Crystal & Symmetry & System & Functional & Result \\
\hline
Cu2 Ga1 Pd1 Sc4 & R-3m & biaxial ε∥ = -0.5%, (11-20) plane & DFT (PBEsol) & calculated band gap 0.00 eV \\
Hf3Cr2In3 & Immm & spins alternating (010) planes & DFT (PBEsol) & density of states within about 0.4 eV of the Fermi level 0.875 states/eV per atom; largest spin moment on one atom 2.527 μB; energy relative to the ferromagnetic start -55.19 meV per Cr atom \\
La4 Sb1 Te3 & Cmmm & - & PET-MAD-S 1.6 (machine-learned potential) & volume 34.2 Å³/atom \\
C1 Ge2 Si2 & Imm2 & under biaxial strain of -3.6% in the (100) plane, other dimensions fixed & TM & calculated band gap 0.00 eV \\